Computed values

1. AgMgBe2AlTe5 (P1, triclinic): ensemble Monte Carlo (on r2SCAN's valleys corrected by HSE06) relative decrease in electron velocity between the peak-velocity field and twice that field 14 %, maximum electron drift velocity 0.81 10⁷ cm/s, field required for 90% of maximum electron velocity 43 kV/cm, Monte Carlo electron mobility along the field 290 cm2/V·s, average energy per electron in an electric field of 100 kV/cm 0.147 eV, mean electron velocity over the first 50 nm of travel (E = 100 kV/cm) 0.85 10⁷ cm/s
2. CuAu-ordered copper gallium disulfide: ensemble Monte Carlo (on r2SCAN's valleys corrected by HSE06) relative decrease in electron velocity between the peak-velocity field and twice that field 15 %, maximum electron drift velocity 1.62 10⁷ cm/s, field required for 90% of maximum electron velocity 27 kV/cm, Monte Carlo electron mobility along the field 900 cm2/V·s, average energy per electron in an electric field of 100 kV/cm 0.536 eV, mean electron velocity over the first 50 nm of travel (E = 100 kV/cm) 2.56 10⁷ cm/s
3. MgZn2N2 (I-4m2, tetragonal): ensemble Monte Carlo (on r2SCAN's valleys corrected by HSE06) relative decrease in electron velocity between the peak-velocity field and twice that field 36 %, maximum electron drift velocity 2.43 10⁷ cm/s, field required for 90% of maximum electron velocity 120 kV/cm, Monte Carlo electron mobility along the field 600 cm2/V·s, field strength at which the electron drift velocity v_d peaks 160 kV/cm, average energy per electron in an electric field of 300 kV/cm 1.117 eV
4. In2TeSe4 (I4/m): ensemble Monte Carlo (on r2SCAN's valleys corrected by HSE06) (remark: with couplings borrowed from higher states) relative decrease in electron velocity between the peak-velocity field and twice that field 20 %, maximum electron drift velocity 0.74 10⁷ cm/s, field required for 90% of maximum electron velocity 46 kV/cm, Monte Carlo electron mobility along the field 200 cm2/V·s, field strength at which the electron drift velocity v_d peaks 68 kV/cm, average energy per electron in an electric field of 100 kV/cm 0.231 eV
5. ordered MgSe0.5S0.5 (P-4m2, tetragonal): ensemble Monte Carlo (on r2SCAN's valleys corrected by HSE06) relative decrease in electron velocity between the peak-velocity field and twice that field 19 %, maximum electron drift velocity 1.62 10⁷ cm/s, field required for 90% of maximum electron velocity 120 kV/cm, Monte Carlo electron mobility along the field 290 cm2/V·s, average energy per electron in an electric field of 100 kV/cm 0.091 eV, mean electron velocity over the first 50 nm of travel (E = 100 kV/cm) 1.27 10⁷ cm/s
6. ZnSc2S4 (Fd-3m, cubic): ensemble Monte Carlo (on r2SCAN's valleys corrected by HSE06) relative decrease in electron velocity between the peak-velocity field and twice that field 30 %, maximum electron drift velocity 1.66 10⁷ cm/s, field required for 90% of maximum electron velocity 110 kV/cm, Monte Carlo electron mobility along the field 240 cm2/V·s, field strength at which the electron drift velocity v_d peaks 150 kV/cm, average energy per electron in an electric field of 100 kV/cm 0.118 eV